Calculated properties

| compound | space group | case | theory | remark | result |
|---|---|---|---|---|---|
| ordered PtSSe0.5Te0.5 | C2/m | -0.5% [010] uniaxial strain | rev-vdW-DF2 | - | electronic density of states near the Fermi level (within about 0.4 eV) 0.277 states/eV per atom; strain energy per atom 0.196 meV/atom; σ (uniaxial, tension positive) -0.573 GPa |
| ordered CuIn0.5Al0.5O2 | C2/m | -0.5% (001) biaxial strain | RPBE | - | strain energy per atom 0.495 meV/atom; mean in-plane stress σ∥ (positive = tensile) -1.277 GPa |
| Zr5C2N3 | C2/m | - | SevenNet-0 (machine-learned potential) | - | G_Hill 119.9 GPa; isotropic Young's modulus in the Voigt–Reuss–Hill (VRH) scheme 306.9 GPa; Poisson's ratio (Hill) 0.280; longitudinal wave velocity of the polycrystalline aggregate 7.562 km/s; transverse sound velocity vt of the polycrystalline aggregate 4.183 km/s; Debye temperature from elastic wave velocities 595.5 K |
| Sc5FeN6 | P-3m1 | - | DFT (LDA) | doubtful | electronic density of states near the Fermi level (within about 0.4 eV) 0.234 states/eV per atom; spin polarisation of the electronic states near the Fermi level -69.38 % |